First-principles data

We ran HSE06 on r2SCAN geometries on an In atom (bonded to 5 O; to 6 O without the defect; 2.29 Å from the defect) at an O vacancy (charge 0; the missing O was bonded to 3 In and 1 Zn; nearest metals Zn at 1.6 Å, In at 1.6 Å, In at 2.3 Å, In at 2.5 Å and Ga at 3.6 Å) in am-InGaZnO<sub>4</sub> (remark: such values missed their lab check, which had only other elements; a learned potential made the glass) and found that its ¹¹⁵In quadrupolar coupling constant C_Q is 220 MHz.